Calculated properties

| Crystal | Symmetry | expt. | Functional | Result |
|---|---|---|---|---|
| CaO | I4/m, No. 87 | CaO (Fm-3m): band gap = 6.9 eV (direct, from optical data) | HSE | calculated band gap 4.27 eV |
| Na2SiO3 | Cmc2_1, No. 36 | formation enthalpy = -363 kcal/mol (298 K) | HSE | formation energy per atom -2.43 eV atom⁻¹ |